First-principles data

compound & system & theory & remark & result \\
\hline
(2×1)-reconstructed Ge(100) surface with each dimer atom capped by a single H & etch step (*Ge)2(*GeH)Ge(OCH3) + H2O(g) → (*Ge)2Ge(OCH3)(OH) + *GeH2 (H2O breaking the Ge-Ge dimer bond), simulation cell of 1.28 nm² & transition-state theory on rev-vdW-DF2//r2SCAN+rVV10 & r2SCAN+rVV10 missed its lab check on barriers & log10 of the rate of passage through the TS in s⁻¹ per free site from the gas-phase reactant at 1 Torr and 25 °C -10.6; log10 of the rate of passage through the TS in s⁻¹ per free site from the gas-phase reactant at 1 Torr and 250 °C -4.8; log10 of the rate of passage through the TS in s⁻¹ per free site from the gas-phase reactant at 1 Torr and 600 °C -1.6; log10 of the rate constant in s⁻¹ for passage from the adsorbed state through the TS at 25 °C -6.9; log10 of the rate constant in s⁻¹ for passage from the adsorbed state through the TS at 250 °C 1.2; log10 of the rate constant in s⁻¹ for passage from the adsorbed state through the TS at 600 °C 5.6 \\
α-cristobalite SiO2(101) with 4.9 single silanols per nm² & reaction Ga-O-H* + ZnEt2 → Ga-O-ZnEt* + C2H6 (next cycle's ligand exchange; following O-H* + GaMe3 → O-GaMe2* + CH4 and then O-GaMe2* + H2O → O-GaMe(OH)* + CH4 and then O-GaMe(OH)* + H2O → O-Ga(OH)2* + CH4; the grafted Ga is bonded to one O and one OH of the surface), 1.63 nm² cell & transition-state theory on rev-vdW-DF2//r2SCAN+rVV10 & r2SCAN+rVV10 missed its lab check on barriers; the starting surface has a lower form & lg(r/s⁻¹) per vacant site for reaction from the gas phase at 100 °C and 1 Torr -2.7; lg(r/s⁻¹) per vacant site for reaction from the gas phase at 200 °C and 1 Torr -2.1; lg(r/s⁻¹) per vacant site for reaction from the gas phase at 300 °C and 1 Torr -1.6; lg(r/s⁻¹) per vacant site for reaction from the gas phase at 400 °C and 1 Torr -1.3; lg(k/s⁻¹) for passage over the barrier from the adsorbed state at 100 °C 3.1; lg(k/s⁻¹) for passage over the barrier from the adsorbed state at 200 °C 5.2 \\
β-Si3N4(10-10) with 4.5 NH2 and 4.5 NH per nm² & etch step (*N)3SiF + HF(g) → (*N)2SiF2 + *NH (HF breaking the Si-N back bond), 1.32 nm² cell & transition-state theory on HSE06-D3(BJ)//r2SCAN+rVV10 & r2SCAN+rVV10 missed its lab check on barriers; a higher saddle may lie on the way & log10 of the rate of passage through the TS in s⁻¹ per free site from the gas-phase reactant at 1 Torr and 250 °C -7.8; log10 of the rate of passage through the TS in s⁻¹ per free site from the gas-phase reactant at 1 Torr and 600 °C -3.7; log10 of the rate constant in s⁻¹ for passage from the adsorbed state through the TS at 25 °C -20.5; log10 of the rate constant in s⁻¹ for passage from the adsorbed state through the TS at 250 °C -6.3; log10 of the rate constant in s⁻¹ for passage from the adsorbed state through the TS at 600 °C 1.2 \\
2×1-reconstructed Si(001) with all other surface sites terminated by H & reaction GeH3SiH3(g) → GeH3* + SiH3* (dissociative adsorption) at the two atoms of one dimer (bare Si and bare Si), in-plane supercell area of 2.36 nm² & transition-state theory on HSE06-D3(BJ)//r2SCAN+rVV10 & r2SCAN+rVV10 missed its lab check on barriers; a lower path may exist & lg(r/s⁻¹) per vacant site for reaction from the gas phase at 400 °C and 1 Torr -0.1; lg(r/s⁻¹) per vacant site for reaction from the gas phase at 600 °C and 1 Torr 0.4; lg(r/s⁻¹) per vacant site for reaction from the gas phase at 800 °C and 1 Torr 0.7; lg(r/s⁻¹) per vacant site for reaction from the gas phase at 1000 °C and 1 Torr 1.0; lg(k/s⁻¹) for passage over the barrier from the adsorbed state at 400 °C 6.0; lg(k/s⁻¹) for passage over the barrier from the adsorbed state at 600 °C 7.5 \\
bare Ta(110) & reaction SiCl4 → SiCl3* + Cl* (dissociative adsorption), 1.23 nm² cell & transition-state theory on RPBE//r2SCAN+rVV10 & r2SCAN+rVV10 missed its lab check on barriers & log rate (base 10, s⁻¹ per free site) with the gas at 1 Torr as the initial state, at 200 °C -5.8; log rate (base 10, s⁻¹ per free site) with the gas at 1 Torr as the initial state, at 300 °C -4.4; log rate (base 10, s⁻¹ per free site) with the gas at 1 Torr as the initial state, at 400 °C -3.4 \\
hydroxylated α-Al$_{2}$O$_{3}$ (0001) with terminal and bridging OH densities of 5.1 and 5.1 nm⁻² respectively & reaction O-H* + Si2Cl6 → O-Si(SiCl3)Cl2* + HCl (first ligand exchange; SiCl3 = trichlorosilyl), in-plane supercell area of 1.37 nm² & transition-state theory on r2SCAN+rVV10 & this method missed its lab check on barriers; a higher saddle may lie on the way & lg(r/s⁻¹) per vacant site for reaction from the gas phase at 100 °C and 1 Torr 3.9; lg(r/s⁻¹) per vacant site for reaction from the gas phase at 200 °C and 1 Torr 2.9; lg(r/s⁻¹) per vacant site for reaction from the gas phase at 300 °C and 1 Torr 2.2; lg(r/s⁻¹) per vacant site for reaction from the gas phase at 400 °C and 1 Torr 1.8; lg(k/s⁻¹) for passage over the barrier from the adsorbed state at 100 °C 9.6; lg(k/s⁻¹) for passage over the barrier from the adsorbed state at 200 °C 10.0 \\
uncovered amorphous HfO$_{2}$ surface & etch step *HfF + HF(g) → *HfF-F + H (on 1 O), where F is shared with Hf (HF splitting its H-F bond; once the site has reacted with 1 HF), surface area of 1.19 nm² per cell & transition-state theory on rev-vdW-DF2//r2SCAN+rVV10 & not checked against measurements; one patch of a glass that a learned potential made & lg(r/s⁻¹) per free surface site at 25 °C, starting from the gas at a pressure of 1 Torr 4.4; lg(r/s⁻¹) per free surface site at 250 °C, starting from the gas at a pressure of 1 Torr 3.5; lg(r/s⁻¹) per free surface site at 600 °C, starting from the gas at a pressure of 1 Torr 3.2; lg(k/s⁻¹) at 25 °C, reactant already adsorbed 6.6; lg(k/s⁻¹) at 250 °C, reactant already adsorbed 8.9; lg(k/s⁻¹) at 600 °C, reactant already adsorbed 10.1 \\
otherwise H-saturated 3C-SiC(001)-2×1 slab & reaction H(g) + NH2* → NH* + H2(g) (abstraction by a radical) at a surface Si atom, H adsorbed on a neighbouring Si atom, 1.52 nm² slab cell & transition-state theory on HSE06-D3(BJ)//r2SCAN+rVV10 & r2SCAN+rVV10 missed its lab check on barriers & log rate (base 10, s⁻¹ per free site) with the gas at 1 Torr as the initial state, at 1100 °C 3.4; log rate (base 10, s⁻¹ per free site) with the gas at 1 Torr as the initial state, at 1350 °C 3.6; log rate (base 10, s⁻¹ per free site) with the gas at 1 Torr as the initial state, at 1600 °C 3.8 \\